Crystal  Symmetry  Method  Compression modulus [GPa]  experimental value
Pt2ThO6  P-31m  r2SCAN  195  -
Li6MgTe4  Cmcm  r2SCAN  25  -
CsNaLiSb  P-3m1  r2SCAN+rVV10  14  -
LiPdF6  R-3  r2SCAN+rVV10  36  -
Mn4Co4Rh4SnSb3  Cmmm  r2SCAN  175  -
CoTaO4  I41md  r2SCAN  246  -
IrGa  P213  r2SCAN  218  -
AlSbO4 (aluminium antimonate)  P-421m  r2SCAN+rVV10  227  -
Ta4Co2N  Fd-3m  r2SCAN  260  -
USi3 (uranium trisilicide)  Pm-3m  PBEsol  146  -
FeZr4Ru3Te4  P-43m  r2SCAN+rVV10  154  -
TiSeS  P21/m  r2SCAN+rVV10  37  -
Bi4W2TeO15  C2/c  r2SCAN+U  86  -
RbHf8Nb3N12  P-6m2  r2SCAN  234  -
Zr6AuBi2  P-62m  r2SCAN+rVV10  117  -
CsNaCa2Re2O10  P4/nmm  PBEsol  39  -
CuRu2Cl6  Cm  r2SCAN  42  -
YN  P63/mmc  r2SCAN  137  -
L21 Ru2TiSn  -  r2SCAN  225  -
La4NiAu3Pb4  P-43m  r2SCAN  68  -
Ta2AlC MAX phase  -  r2SCAN  208  bulk modulus 251 GPa (MAX phase)
La5AuTe4  C2/m  r2SCAN+rVV10  59  -
HfZr3Si5Se  Cmcm  r2SCAN  129  -
VNi12CuZn2  P4/mmm  r2SCAN  207  -
Fe5Al8  R-3m  r2SCAN  130  -
Mn2ZnAl  P4/mmm  r2SCAN  95  -
Cu2Zn2Ge  P-3m1  PBEsol  110  -
Zr15WN16  Cmmm  r2SCAN  266  -
AgF3  C2/c  r2SCAN  24  -
Zn9Al4Sb4Se9  I-4  r2SCAN  58  -
W3TeSe5  R3m  r2SCAN+rVV10  50  -
Nb2O5  P41212  r2SCAN  174  -